## Hf2Rh (Fd-3m), neutral Hf on the Rh site (HfRh), supercell size: 24 atoms
HSE results
near-Fermi-level density of states (DOS, window half-width ≈ 0.4 eV): 0.614 states/eV per atom

## Fe11Si5 (Pm-3m), Sn incorporated on the Fe sublattice (SnFe) (next to 8 Fe), doped with 9.09% tin
rVV10 results
near-Fermi-level density of states (DOS, window half-width ≈ 0.4 eV): 0.673 states/eV per atom
spin polarization P close to the Fermi level: 38.51 %
cell spin magnetic moment: 8.215 Bohr magnetons
largest atomic spin magnetic moment: 2.655 Bohr magnetons